Computed values

Calculations on Cr on the Ti site in anatase TiO$_{2}$ (I4$_{1}$/amd) (total magnetic moment 1 μB for q = +1 and 2 μB for q = 0) with DFT (r2SCAN) (remark: the host also self-traps holes; from an extrapolated curve; such barriers missed their lab check, and real ones can be far lower) yield a classical capture barrier from the configuration-coordinate curves (hole capture at charge 0) of 0.01 eV. With hybrid DFT (HSE06), we obtain for the Mg-Mg pair (Mg$_\text{Si}$–Mg$_\text{Si}$) in 4H-SiC (P6$_{3}$mc) (Si h site and Si k site, spin polarization 2 μB at q=0, 3 μB at q=-1, metastable atomic arrangement at q=0) (remark: may be a broken-symmetry spin state; the spin is unsure; from an extrapolated curve; such barriers missed their lab check, and real ones can be far lower) a classical capture barrier from the configuration-coordinate curves (hole capture at charge -1) of 0.13 eV. Calculations on the Ca-vacancy pair (Ca$_\text{Ga}$–V$_\text{O}$) in β-Ga$_{2}$O$_{3}$ (C2/m) (with the O site 3-coordinated by Ga (⟨d⟩ = 1.91 Å) and the Ga site 6-coordinated by O (⟨d⟩ = 2.00 Å), net spin moment 1 μ_B at q = 0, 0 μ_B at q = -1, q = -1 metastable) with DD-r2SCAN (remark: one charge is never the lowest (negative U); the host also self-traps holes; from an extrapolated curve; such barriers missed their lab check, and real ones can be far lower) yield a classical capture barrier from the configuration-coordinate curves (hole capture at charge -1) of 1.29 eV. Calculations on Au on Si's site next to interstitial C in diamond cubic Si (Fd-3m) (net spin 2 μB at charge +1 and 1 μB at charge 0) with HISS (remark: the same atoms are lower as another defect; the spin is unsure; from an extrapolated curve; such barriers missed their lab check, and real ones can be far lower) yield a classical capture barrier from the configuration-coordinate curves (hole capture at charge 0) of 0.03 eV. With hybrid DFT (HSE06), we obtain for P on the Se site in zinc-blende ZnSe (total magnetic moment 0 μB for q = +1 and 1 μB for q = 0) (remark: one vibration describes it poorly; such barriers missed their lab check, and real ones can be far lower) a classical capture barrier from the configuration-coordinate curves (electron capture at charge +1) of 0.04 eV. Calculations on the P-vacancy pair (P$_\text{N}$–V$_\text{N}$) in wurtzite GaN (P6$_{3}$mc) (total magnetic moment 0 μB for q = +3 and 1 μB for q = +2) with HISS (remark: one charge is never the lowest (negative U); such barriers missed their lab check, and real ones can be far lower) yield a classical capture barrier from the configuration-coordinate curves (electron capture at charge +3) of 1.49 eV, a Marcus capture barrier (electron capture at charge +3) of 1.26 eV, a classical capture barrier from the configuration-coordinate curves (hole capture at charge +2) of 0.00 eV and a Marcus capture barrier (hole capture at charge +2) of 0.00 eV. Calculations on P on the Al site in w-AlN (total magnetic moment 0 μB for q = +2 and 1 μB for q = +1) with HISS (remark: one charge is never the lowest (negative U); such barriers missed their lab check, and real ones can be far lower) yield a classical capture barrier from the configuration-coordinate curves (hole capture at charge +1) of 1.69 eV. Calculations on Sn on Ga's site next to a vacancy of As in zinc-blende GaAs (F-43m) (net spin 0 μB at charge 0 and 1 μB at charge -1) with DFT (r2SCAN) (remark: the same atoms are lower as another defect; such barriers missed their lab check, and real ones can be far lower) yield a classical capture barrier from the configuration-coordinate curves (electron capture at charge 0) of 0.04 eV and a Marcus capture barrier (electron capture at charge 0) of 0.03 eV. Calculations on interstitial Ga in zinc-blende GaP (F-43m) (net spin 0 μB at charge +1 and 1 μB at charge 0) with DFT (r2SCAN) (remark: one charge is never the lowest (negative U); one vibration describes it poorly; from an extrapolated curve; such barriers missed their lab check, and real ones can be far lower) yield a classical capture barrier from the configuration-coordinate curves (electron capture at charge +1) of 0.27 eV and a Marcus capture barrier (electron capture at charge +1) of 0.16 eV. Calculations on the Hf-vacancy pair (Hf$_\text{In}$–V$_\text{Ga}$) in InGaZnO$_{4}$ (P2/m) (ordered-cation cell, In site, coordination number 6 (O), d$_{avg}$ = 2.19 Å, M = 1 μB (q = -1), M = 0 μB (q = -2)) with DFT (r2SCAN) (remark: from an extrapolated curve; such barriers missed their lab check, and real ones can be far lower) yield a classical capture barrier from the configuration-coordinate curves (hole capture at charge -2) of 0.05 eV. Calculations on the N-vacancy pair (N$_\text{O}$–V$_\text{O}$) in α-Al$_{2}$O$_{3}$ (R$\bar{3}$c) (M$_{tot}$ = 0 μ_B at q = +3, M$_{tot}$ = 1 μ_B at q = +2, metastable state at q = +2) with hybrid DFT (HSE06) (remark: it has rearranged away from the named sites; a lower electronic state was found; one vibration describes it poorly; such barriers missed their lab check, and real ones can be far lower) yield a classical capture barrier from the configuration-coordinate curves (hole capture at charge +2) of 0.79 eV and a Marcus capture barrier (hole capture at charge +2) of 0.39 eV. With DFT (r2SCAN), we obtain for Zn on the Zr site in monoclinic ZrO$_{2}$ (total magnetic moment 0 μB for q = 0 and 1 μB for q = -1) (remark: one charge is never the lowest (negative U); one vibration describes it poorly; from an extrapolated curve; such barriers missed their lab check, and real ones can be far lower) a classical capture barrier from the configuration-coordinate curves (electron capture at charge 0) of 0.02 eV and a Marcus capture barrier (electron capture at charge 0) of 0.00 eV.